Calculated properties

crystal & symmetry & system & theory & nanoparticle formation energy ΔE$_{f}$ at a size of 5 nm, using slab models relaxed only with a machine-learned interatomic potential [eV atom⁻¹] \\
\hline
Ti3Ni2Si & Fd-3m & - & PBEsol, with faces that a learned potential relaxed and DFT didn't & -0.353 \\
hexagonal La$_{3}$Mg$_{2}$Si$_{3}$ & P6$_{3}$/mcm & face: (0 0 1) & r2SCAN+rVV10, with faces that a learned potential relaxed and DFT didn't & -0.313 \\
Heusler LaCu$_{2}$In & - & face: (1 0 0) & r2SCAN, with faces that a learned potential relaxed and DFT didn't & -0.094 \\
monoclinic V$_{28}$O$_{43}$ & P2 & - & r2SCAN, with faces that a learned potential relaxed and DFT didn't & -2.522 \\
hexagonal Ti$_{6}$CoSi$_{2}$ & P$\bar{6}$2m & face: (0 0 1) & r2SCAN+rVV10, with faces that a learned potential relaxed and DFT didn't & -0.275 \\
tetragonal Tl$_{2}$TeO$_{6}$ & P4$_{2}$/mnm & face: (0 0 1) & PBEsol, with faces that a learned potential relaxed and DFT didn't & -0.724 \\
příbramite (CuSbSe$_{2}$) & Pnma & - & r2SCAN, with faces that a learned potential relaxed and DFT didn't & -0.167 \\
rhombohedral KLi$_{2}$Sr$_{4}$Si$_{2}$Cl$_{3}$ & R$\bar{3}$m & - & HSEsol, with faces that a learned potential relaxed and DFT didn't & -1.145 \\
KPt2Ge & I4/mcm & face: (0 0 1) & r2SCAN, with faces that a learned potential relaxed and DFT didn't & -0.121 \\
trigonal Ba$_{2}$W$_{3}$S$_{8}$ & P321 & - & r2SCAN+rVV10, with faces that a learned potential relaxed and DFT didn't & -1.159 \\
tetragonal Mn$_{4}$SiBi$_{2}$ & I4/mcm & - & r2SCAN, with faces that a learned potential relaxed and DFT didn't & 0.086 \\
trigonal Mg$_{3}$Nb$_{6}$O$_{11}$ & P$\bar{3}$m1 & - & r2SCAN, with faces that a learned potential relaxed and DFT didn't & -2.498 \\
CuB2O4 & P21/c & - & r2SCAN, with faces that a learned potential relaxed and DFT didn't & -1.947 \\
tetragonal Na$_{2}$ZnSn$_{2}$As$_{4}$ & P$\bar{4}$m2 & - & r2SCAN+rVV10, with faces that a learned potential relaxed and DFT didn't & -0.210 \\
tetragonal Fe$_{4}$Ga$_{4}$B & P4/mcc & - & r2SCAN, with faces that a learned potential relaxed and DFT didn't & 0.109 \\
trigonal Mg$_{2}$Hf & P$\bar{3}$m1 & face: (0 0 1) & r2SCAN, with faces that a learned potential relaxed and DFT didn't & 0.294 \\
orthorhombic VNiB & Pnma & - & r2SCAN, with faces that a learned potential relaxed and DFT didn't & -0.328 \\
Na2Si2O5 & P2/c & - & r2SCAN+rVV10, with faces that a learned potential relaxed and DFT didn't & -2.668 \\
NaCu4Sb & F-43m & face: (1 0 0) & PBEsol, with faces that a learned potential relaxed and DFT didn't & 0.126 \\
Ca3Ho3MnBi2 & P-62m & face: (0 0 1) & r2SCAN, with faces that a learned potential relaxed and DFT didn't & -0.344 \\
monoclinic Pb$_{6}$Zr$_{5}$Se$_{16}$ & C2/m & - & rev-vdW-DF2, with faces that a learned potential relaxed and DFT didn't & -0.887 \\
rhombohedral ordered Sn$_{0.5}$Ge$_{8.5}$As & R3m & - & r2SCAN+rVV10, with faces that a learned potential relaxed and DFT didn't & 0.146 \\
orthorhombic SrAu & Cmcm & - & r2SCAN+rVV10, with faces that a learned potential relaxed and DFT didn't & -0.618 \\
eta-Hf$_{4}$Co$_{2}$N & - & - & r2SCAN, with faces that a learned potential relaxed and DFT didn't & -0.484 \\
cubic Ba$_{3}$ZnO$_{4}$ & I$\bar{4}$3d & - & r2SCAN, with faces that a learned potential relaxed and DFT didn't & -2.323 \\
Ta14Te7Se19 & R3 & - & r2SCAN+rVV10, with faces that a learned potential relaxed and DFT didn't & -0.647 \\
rhombohedral InAsSe$_{3}$ & R$\bar{3}$ & - & r2SCAN+rVV10, with faces that a learned potential relaxed and DFT didn't & -0.259 \\
tetragonal NdAgOS & P4/nmm & face: (0 0 1) & r2SCAN, with faces that a learned potential relaxed and DFT didn't & -1.994 \\
tetragonal NaLiSr$_{4}$Co$_{16}$Al$_{12}$Si$_{4}$ & P4/mmm & - & r2SCAN, with faces that a learned potential relaxed and DFT didn't & -0.299 \\
hexagonal Tm$_{6}$RuTe$_{2}$ & P$\bar{6}$2m & face: (0 0 1) & r2SCAN, with faces that a learned potential relaxed and DFT didn't & -0.643 \\
tetragonal Hf$_{6}$BiTe & P4/mmm & face: (0 0 1) & r2SCAN, with faces that a learned potential relaxed and DFT didn't & 0.049 \\
rhombohedral LiInI$_{3}$ & R$\bar{3}$ & - & optB88-vdW, with faces that a learned potential relaxed and DFT didn't & -0.736 \\